Computed values

We ran rev-vdW-DF2 on an ordered monolayer of the silanetriol C12H12O3Si (O-H* + R-Si(OH)3 → O-Si(OH)2R* + H2O, R = biphenyl-4-yl) on hydroxylated α-Al₂O₃(0001) surface with 15.3 bridging OH groups per nm² (remark: this kind of calculation missed its lab check; the silanes aren't cross-linked) and found that its energetically most favourable coverage on a per-molecule basis, of 3.41 and 5.11 is 3.41 molecules/nm².
When the reaction SiI* + H* → HI* + Si* on Si-terminated hexagonal MoSi2(10-11) is calculated with rev-vdW-DF2 (remark: not checked against measurements), the surface reaction energy ΔE, each adsorbate in its own cell is 1.35 eV.
We ran LAK on r²SCAN geometries on Sn-doped 3C-SiC (F-43m, 7.6×10²⁰ cm⁻³, 1.56% of C sites substituted) (neutral dopants in a periodic supercell, undoped r2SCAN lattice parameters, without SOC) (remark: not checked against measurements) and found that its host-band free-carrier count per dopant is 0.00.
We ran ωB97M-V//ωB97X-D3(BJ) on the gas-phase dissociative ionization e⁻ + AlEt2Cl → AlEtCl⁺ + C2H5 + 2 e⁻ (remark: not checked against measurements) and found that its thermochemical threshold at 0 K is 10.07 eV.